compound	system	method	d(Hf–F) for the bond broken by the reaction [Å]	bond order (Mayer) of the Hf–F bond broken on going from reactants to products	Hf-Si bond distance (bond that forms during the reaction) [Å]	Mayer bond order (MBO) of the Hf–Si bond created during the reaction	Si-F bond distance (bond that forms during the reaction) [Å]	Mayer bond order (MBO) of the Si–F bond created during the reaction
intermediate species in the gas-phase formation of Hf(SiHClF)F3 from HfF4 and SiHCl via insertion	singlet state, old and new bonds both present	ωB97X-D3(BJ)	2.23	0.31	2.91	0.19	1.76	0.73